DFT results

crystal  symmetry  method  remark  mean clamped-ion dielectric constant
In5GaP6  P31m  r2SCAN  doubtful  9.619